First-principles data

At the RPBE on rescaled PBEsol geometries level, silicon as a solute on the (111) face of Ir (iridium) (Fm-3m) (unreconstructed stepped (332) slab, type-B close-packed step edge with a triangular microfacet, terraces 12.5 Å across, 8.1 Å of step per Si atom) (remark: the same calculation in r2SCAN+rVV10 missed its lab check) shows a step binding energy (most stable step site vs. most stable terrace site, positive if the step is favored) of 0.60 eV, a change in step line energy upon Si segregation from the terrace to the step edge of -73 meV/Å, a base-10 logarithm of the occupation of the most favourable step site relative to the most favourable terrace site (dilute Boltzmann approximation, 25 °C) of 10.2, a base-10 logarithm of the occupation of the most favourable step site relative to the most favourable terrace site (dilute Boltzmann approximation, 200 °C) of 6.4 and a base-10 logarithm of the occupation of the most favourable step site relative to the most favourable terrace site (dilute Boltzmann approximation, 400 °C) of 4.5.
At the r2SCAN ΔSCF on r2SCAN+rVV10 geometries level, a C atom (bonded to 2 H and 2 C; one of 2 alike) of intact adsorbed Ru(EtCp)2 on pristine Cu(100) (surface coverage 0.99 nm⁻²) (remark: its lab check passed, but had no case like this; partly dissociated, with a bond stretched by over 18%) shows a binding energy of the C 1s photoemission line (zero at the Fermi level, calibrated using one measured line) of 285.16 eV.
According to rev-vdW-DF2 on r2SCAN+rVV10 geometries, single scandium adatom on suspended monolayer HfSe2 (1T polytype) without defects (remark: not checked against measurements) has an activation energy for penetration of the sheet from the site where it lands of 2.30 eV.
According to HSE06, a Hf atom (bonded to 6 O at 2.08 to 2.34 Å; 2.1 Å from the defect's centre; 1.1 Å into the orthorhombic Hf0.5Zr0.5O2 from the interface) at an O vacancy (charge -1; spin moment 1 μB; at the interface) in a stack of orthorhombic Hf0.5Zr0.5O2(100) slab supported on non-crystalline Al2O3 (remark: one small model of the interface; the alloy is an ordered stand-in) has a q_Hf (IAO, ground state) of 1.36 e.
According to RPBE ΔSCF on r2SCAN+rVV10 geometries, a Cl atom (bonded to 3 Ta of the surface) of reacted SiMe3Cl (split into C3H9Si (on Ta) and Cl (on Ta)) on pristine Ta(110) (surface coverage 0.81 nm⁻²) (remark: not checked against measurements; other products may be lower) has a core-level Cl 2p3/2 binding-energy shift (relative to Cl bonded to Si in gaseous SiMe3Cl, after adding the adsorbate-free surface's work function) of -0.79 eV.
According to r2SCAN+rVV10//rev-vdW-DF2, the decomposition of chemisorbed or physisorbed SiFI3 to surface-bound SiI3 and F on Co/Si-terminated CoSi2(110) (remark: not checked against measurements) has a reaction energy E_rxn, non-interacting separate adsorbates of -0.94 eV.
At the HSE06-D3(BJ)//r2SCAN+rVV10 level, the reaction O-H* + O-SiH3* → (O)2SiH2* + H2 (later ligand exchange; following O-H* + SiH3(NiPr2) → O-SiH3* + HNiPr2; the grafted Si is bonded to one O of the surface) on hydroxylated monoclinic HfO2(001) surface bearing 7.6 bridging OH per nm² (1.06 nm² supercell) (remark: may be largely strain) shows a calculated thin-slab Eg including surface states after reaction and desorption of any gaseous byproduct of 5.55 eV, an E_HOMO − E_vac of the slab after the reaction step with any gaseous product removed of -7.47 eV and an E_LUMO − E_vac of the slab after reaction, with any gaseous byproduct removed of -1.92 eV.
At the r2SCAN level, Ga on Hf's site next to W on Hf's site in HfZrO4 (Pc) (polar orthorhombic phase, Hf and Zr in alternate (001) planes, charge +1, atom: Ga with 6 O at 1.94 to 2.26 Å, part of the defect) shows a ground-state q_Bader(Ga) of 1.98 e.
At the r2SCAN with semicore states level, an O atom (bonded to 1 Ga and 3 Zn at 1.84 to 2.09 Å) in amorphous oxide of Ga and Zn in the atomic ratio 1:2 (quenched structure 7, no defects) (remark: such values missed their lab check; a learned potential made the glass) shows a ¹⁷O quadrupolar coupling constant C_Q of 3.44 MHz.
At the LDA level, layered hexagonal (held flat) AlN with Ca on 16.7% of the cation sites and Ti on 16.7% of the cation sites (clamped to the wurtzite phase's (0001) plane at -2% biaxial strain, one quasi-random Al32Ca8Ti8N48 cell) (remark: not checked against measurements) shows a lattice parameter a of 3.164 Å and a lattice parameter c of 4.535 Å.
According to PBEsol on rescaled r2SCAN geometries, the Cl-O pair (Cl on Rh's site and interstitial O) in Rh (Fm-3m) (108-site supercell, 4.24 Å apart, sharing 1 host neighbour, O beside 4 Rh) (remark: not checked against measurements; the interaction reaches far, so further shells and periodic images may matter) has a binding energy Eb (positive values indicate an attractive interaction) of 0.151 eV.
At the G0W0@ωB97X-D3(BJ)//ωB97X-D3(BJ) level, gaseous Si(NMe2)4 (name: tetrakis(dimethylamino)silane) shows a vertical ionization energy from occupied level 7 (counted from the HOMO, degenerate levels as one) of 14.8 eV, a vertical ionization energy from occupied level 8 (counted from the HOMO, degenerate levels as one) of 15.0 eV, a vertical ionization energy from occupied level 9 (counted from the HOMO, degenerate levels as one) of 15.4 eV, a vertical ionization energy from occupied level 10 (counted from the HOMO, degenerate levels as one) of 16.1 eV, a vertical ionization energy from occupied level 11 (counted from the HOMO, degenerate levels as one) of 17.3 eV and a vertical ionization energy from occupied level 12 (counted from the HOMO, degenerate levels as one) of 20.0 eV.
According to r2SCAN+rVV10, the etch step SF6(g) → F (on 2 Au) + SF5 (on 2 Au), where the SF5 is held only through its F, with no bond from its S to the surface (SF6 breaking its S-F bond) on bare Au(111) surface (1.16 nm² surface cell) (remark: not checked against measurements) has an adsorption energy E_ads prior to reaction, with negative values for exothermic adsorption of -0.29 eV and a product energy with respect to the separated reactants of 0.15 eV.
At the r2SCAN level, a Si dangling bond (backed by two O and one Si) with B in place of the Si near the interface of SiO2 on Si(111) (1.4 Å into the amorphous SiO2 from interface 1) (remark: one site in one model; one charge is only metastable; includes a wider rearrangement of the stack; its depth differs with its charge; the same calculation in HSE06 missed its lab check) shows a defect level (+2/0) above EV of silicon of -1.04 eV.
According to ωB97M-V/SMD//B3LYP-D4, H2O2 oxidation of the Si–H bond in Si(OSiH3)(SiH3)2-H in water in the presence of HF (cluster model of native oxide on Si) (+3 explicit H2O, [preassociated etchant] = 1 M, stepwise oxidation) (remark: this method missed its lab check) has a gas-phase electronic component of the free-energy barrier at 25 °C of 66.9 kJ/mol, a solvation contribution to the Gibbs free energy of activation (implicit solvent, 25 °C) of 4.5 kJ/mol, a ΔZPE‡ at 25 °C of -9.0 kJ/mol, a thermal enthalpy component of the free energy barrier at 25 °C of -0.4 kJ/mol and a ΔG‡ − ΔH‡ at 25 °C (entropic term, −TΔS‡) of 53.1 kJ/mol.
According to transition-state theory with Eckart tunneling on r2SCAN-D4//ωB97X-D3(BJ), the gas-phase oxidative addition of H2O to Ir(Me-amd)(CO) to give IrH(Me-amd)(OH)(CO) (Me-amd: N,N'-dimethylacetamidinate) (remark: the same calculation in ωB97M-V missed its lab check on rates; overstated, as the saddle lies below the reactants; may be far slower at low pressure) has a log₁₀ of the rate coefficient in cm³ molecule⁻¹ s⁻¹ at 100 °C in the high-pressure limit of -9.3, a log₁₀ of the rate coefficient in cm³ molecule⁻¹ s⁻¹ at 200 °C in the high-pressure limit of -9.2, a log₁₀ of the rate coefficient in cm³ molecule⁻¹ s⁻¹ at 300 °C in the high-pressure limit of -9.3 and a log₁₀ of the rate coefficient in cm³ molecule⁻¹ s⁻¹ at 400 °C in the high-pressure limit of -9.6.